Computed values

Within BEEF-vdW on rescaled rev-vdW-DF2 geometries, interstitial F in the subsurface region of the Ni-terminated δ-Ni₂Si (100) surface (in the b < a < c setting, F surface density 1.9 atoms/nm², most stable site in the first 2.15 Å below the surface) (remark: the same calculation in rev-vdW-DF2 missed its lab check on pure metals; the clean slab may be magnetic) is found to have a ΔE_abs(F) vs. HF(g) − ½ H₂(g) (< 0 exothermic) of 2.54 eV.
Within RPBE on rescaled rev-vdW-DF2 geometries, subsurface interstitial F under the Si-terminated ZrSi2(021) surface (axes c < a < b, 1.6 F atoms/nm², most stable site up to 2.58 Å deep) (remark: the same calculation in rev-vdW-DF2 missed its lab check on pure metals) is found to have a ΔE_abs(F) vs. HF(g) − ½ H₂(g) (< 0 exothermic) of 1.48 eV and an energy relative to adsorbed F of 2.63 eV.
N at a subsurface interstitial site of Cu(110) (1.8 N atoms/nm², lowest-energy site 2.15–4.3 Å below the surface) was studied in BEEF-vdW on rescaled rev-vdW-DF2 geometries (remark: the same calculation in rev-vdW-DF2 missed its lab check on pure metals), where its ΔE_abs for NH₃(g) → N(abs) + 3/2 H₂(g) (negative if exothermic) equals 2.97 eV and its energy relative to adsorbed N equals 0.93 eV.
Within rev-vdW-DF2, B absorbed interstitially below the ferromagnetic Ni(100) surface (1.8 B atoms/nm², lowest-energy site 2.15–4.3 Å below the surface) (remark: this method missed its lab check on pure metals) is found to have a ΔE_abs for BH₃(g) → B(abs) + 3/2 H₂(g) (negative if exothermic) of -0.94 eV and an energy relative to adsorbed B of 0.84 eV.
Within RPBE on rescaled rev-vdW-DF2 geometries, an interstitial O atom beneath the NiAl(100) surface with Al termination (1.5 O atoms/nm², lowest-energy site 2.15–4.3 Å below the surface) (remark: the same calculation in rev-vdW-DF2 missed its lab check on pure metals; the clean slab may be magnetic) is found to have an energy change on absorbing O from H₂O(g) and releasing H₂(g) (negative if energetically favourable) of 1.66 eV.
Within BEEF-vdW on rescaled rev-vdW-DF2 geometries, F absorbed interstitially below the ferromagnetic Co(0001) surface (2.1 F nm⁻², minimum-energy subsurface site no deeper than 2.15 Å) (remark: the same calculation in rev-vdW-DF2 missed its lab check on pure metals) is found to have a ΔE_abs(F) vs. HF(g) − ½ H₂(g) (< 0 exothermic) of 3.59 eV and an energy relative to adsorbed F of 4.17 eV.
subsurface interstitial C in stepped Ru(10-15) (1.0 C atoms/nm², lowest-energy site 2.15–4.3 Å below the surface) was studied in RPBE on rescaled rev-vdW-DF2 geometries (remark: the same calculation in rev-vdW-DF2 missed its lab check on pure metals), where its energy of absorption of carbon with respect to gaseous CH₄ minus 2 H₂ (negative when exothermic) equals 2.92 eV and its energy relative to adsorbed C equals 1.54 eV.